Computed values

[HSE06 hybrid DFT] interstitial In near the a-SiO₂/a-InGaZnO₄ interface in structure model 2, host a-SiO₂, depth from interface 1: 0.6 Å, bonded neighbors: 6 O at q = +3, 6 O at q = +1 (remark: one site in one model): total spin magnetic moment (q = +3) = 0.00 μ_B, length of the shortest bond formed by the In atom, with O, charge state +3 = 2.079 Å, IAO charge of the In atom, charge state +3 = 1.28 e
[HSE06 hybrid DFT] near-interface oxygen vacancy in the Al₂O₃/In-terminated InAs(001) stack, 1.1 Å into the amorphous Al2O3 from interface 2, the lower cation-terminated (001) face of InAs against Al2O3, at a site bonded to 2 Al + 1 In (remark: one site in one model): total spin magnetic moment (q = 0) = 0.00 μ_B, smallest Al-In spacing across the vacancy for defect charge 0 = 2.75 Å
[HSE06+D3(BJ)] Mo-on-Si substitution near the interface between an amorphous SiO₂ overlayer and a MoS₂ monolayer, d = 3.1 Å from interface 2 into a-SiO₂, local coordination 4 × O (remark: one site in one model): total spin magnetic moment (q = +1) = 1 μ_B, length of the shortest bond formed by the Mo atom, with O, charge state +1 = 1.822 Å, IAO charge of the Mo atom, charge state +1 = 1.86 e, largest Hirshfeld-projected spin on any one atom, an Mo atom, charge state +1 = 0.78 μ_B
[HSE06 hybrid DFT] C interstitial near the Al₂O₃/4H-SiC(0001) interface, depth 0.6 Å in the amorphous Al₂O₃ from interface 2 with the C-face (0001̄) 4H-SiC, bonds to 1 C and 1 O when charged +2, to 1 Al, 1 C and 1 O when charged -4 (remark: one site in one model): total spin magnetic moment (q = 0) = 0.00 μ_B, length of the shortest bond formed by the C atom, with O, charge state 0 = 1.268 Å, IAO charge of the C atom, charge state 0 = 0.59 e